First-principles data

According to r²SCAN, Ir2Cu3 (space group P-3m1, trigonal) has an E_form of 0.06 eV/atom.